{"formula": "MoCl₅ on TiN(111) capped by 1 ML O in the N lattice sites of the next layer", "case": "coverage 1.08 per nm², intact", "xc": "r²SCAN+rVV10", "remark": "an idealized termination; a bond of the surface opens", "d_min(Cl_ads-Ti_surf) [angstrom]": 2.36, "largest-magnitude change in Mo-Cl bond length on adsorption (signed) [angstrom]": 0.287}